Computed values

[r²SCAN] near-interface indium dangling bond (backed by two phosphorus atoms and one oxygen atom) in a stack of HfO2 on indium-terminated InP(001), 0.9 Å into the InP from interface 2, the lower cation-terminated (001) face of InP against HfO2, total charge +1, reaction: In-H → bare In + H in a nearby bond (remark: one path at one site in one model; not checked against measurements): energy of the initial state relative to the neutral passivated site alone and a hole at the valence edge of InP = 0.30 eV